Calculated properties

Calculations on body-centered cubic Mo(211) with one adsorbed Ru atom in each surface cell (periodic surface cell of 146 Å²) with r²SCAN + Boltzmann transport (remark: this method missed its lab check) yield a 1 - p (0 for a specular surface) of 0.567, a one surface's contribution to (ρ − ρ0)d in a thick film, averaged over all current directions of 6.50 μΩ cm nm, a (ρ − ρ_bulk)·d per surface of a thick film, current parallel to [1-1-1] of 5.87 μΩ cm nm, a (ρ − ρ_bulk)·d per surface of a thick film, current parallel to [01-1] of 7.13 μΩ cm nm, a defect cross-section for diffuse scattering of 26.8 Å² and a resistivity-thickness product increment from surface defects, per unit areal density (1 nm⁻²), referenced to the clean surface of 3.07 μΩ cm nm.